* tetragonal Cd [I4/mmm]: DFT (PBEsol) mean density of states in a window of roughly ±0.2 eV centred on EF 0.297 states/eV per atom, mean Fermi velocity ⟨vF⟩ 14.64 10⁵ m/s
* hexagonal LuAl3 [P6_3/mmc]: DFT (PBEsol) mean density of states in a window of roughly ±0.2 eV centred on EF 0.420 states/eV per atom
* cubic Fe [Fm-3m], (001) slab, 18.7-Å-thick slab: DFT (PBE) (remark: doubtful) mean density of states in a window of roughly ±0.2 eV centred on EF 1.800 states/eV per atom
* monoclinic NiCu5 [C2/m], (010) slab, 3.8-Å-thick slab: r2SCAN meta-GGA mean density of states in a window of roughly ±0.2 eV centred on EF 0.524 states/eV per atom
* monoclinic ScMnAu4 [C2/m], (010) slab, 7.2-Å-thick slab: DFT (PBE) mean density of states in a window of roughly ±0.2 eV centred on EF 0.552 states/eV per atom, spin polarisation near the Fermi level -7.18 %, largest on-site spin moment 4.084 μ_B
* Pt3Hg [Pm-3m], (111) surface, 11.5 Å film: optB88-vdW mean density of states in a window of roughly ±0.2 eV centred on EF 1.013 states/eV per atom
* Pt2Mo-type VNi2 [Immm]: WC mean density of states in a window of roughly ±0.2 eV centred on EF 0.846 states/eV per atom, mean Fermi velocity ⟨vF⟩ 3.517 10⁵ m/s
* orthorhombic TiPtSi2 [Pmn2_1], (100) slab, 8.1-Å-thick slab: DFT (PBE) mean density of states in a window of roughly ±0.2 eV centred on EF 0.500 states/eV per atom
* WTiO4 [I-4m2]: DFT (PBE) mean density of states in a window of roughly ±0.2 eV centred on EF 0.340 states/eV per atom
* ε-FeSi-type NiSi, (001) slab, 9.0-Å-thick slab: WC mean density of states in a window of roughly ±0.2 eV centred on EF 0.354 states/eV per atom
* orthorhombic RuCoAl [Cmcm], (001) slab, 4.2-Å-thick slab: DFT (PBEsol) mean density of states in a window of roughly ±0.2 eV centred on EF 1.350 states/eV per atom, spin polarisation near the Fermi level -24.73 %, largest on-site spin moment 1.592 μ_B
* orthorhombic Si3CSn2 [Imm2], (010) slab, 11.8-Å-thick slab: DFT (PBE) (remark: doubtful) mean density of states in a window of roughly ±0.2 eV centred on EF 0.224 states/eV per atom